Calculated properties

Formula & Symmetry & Case & Method & Formation energy [eV atom⁻¹] \\
\hline
W$_{12}$Po$_2$Se$_{11}$S$_{11}$ & #143 & - & r²SCAN+D4 & -0.66 \\
BaMgGa2 & I41/amd & - & r²SCAN+rVV10 & -0.20 \\
Y3AlO6 & R-3 & - & DFT-r2SCAN & -3.70 \\
GaMo$_2$Ta$_2$B$_4$ & #71 & - & DFT-r2SCAN & -0.56 \\
Ge2MoN4 & P-6m2 & - & r²SCANh & -0.34 \\
ZrUC$_2$ & #141 & - & DFT-r2SCAN & -0.62 \\
Ti$_2$ZrC$_3$ & #164 & - & DFT-r2SCAN & -0.93 \\
PbF$_3$ & #13 & - & HSE06+D3 & -2.13 \\
Re$_3$Mo$_2$O$_2$N$_8$H$_5$ & #8 & - & r²SCAN+rVV10 & -0.64 \\
potassium osmate (K$_2$OsO$_4$) & #139 & non-spin-polarized & DFT-r2SCAN & -1.49 \\
Sc$_6$As$_5$Se & #187 & - & DFT-r2SCAN & -1.64 \\
Sn$_2$ZnCdN$_4$ & #82 & - & r²SCAN+rVV10 & -0.03 \\